r²SCAN gives ordered Hf1.5Ti0.5N in #12 a shear elastic modulus of 118 GPa and an elastic modulus of 294 GPa.

r²SCAN predicts that HfPtZn in #63 has a shear elastic modulus of 60 GPa and an elastic modulus of 161 GPa.

r2SCAN+rVV10 gives Sc3GaO in #221 a shear elastic modulus of 76 GPa and an elastic modulus of 187 GPa.

r²SCAN gives GdTiSbO6 in #33 a shear elastic modulus of 97 GPa and an elastic modulus of 248 GPa.

GGA-PBEsol predicts that Y2Ge in #189 has a shear elastic modulus of 38 GPa and an elastic modulus of 96 GPa.

r²SCAN gives CsBa2Nb3O10 in P4/mmm a shear elastic modulus of 51 GPa and an elastic modulus of 129 GPa.

r²SCAN gives Mg8IrPd40Sb7 in I4/mmm a shear elastic modulus of 44 GPa and an elastic modulus of 119 GPa.

r²SCAN gives ximengite (BiPO4) a shear elastic modulus of 42 GPa and an elastic modulus of 104 GPa.

r²SCAN predicts that Mn2TiO6 in #162 has a shear elastic modulus of 137 GPa and an elastic modulus of 348 GPa.

r2SCAN+rVV10 gives Zr3As in #86 a shear elastic modulus of 64 GPa and an elastic modulus of 165 GPa.

r2SCAN+U gives ordered Ba0.75Sr0.25CrP2O8 in #12 a shear elastic modulus of 47 GPa and an elastic modulus of 116 GPa.

r²SCAN predicts that Li7Pd5 in #12 has a shear elastic modulus of 17 GPa and an elastic modulus of 47 GPa.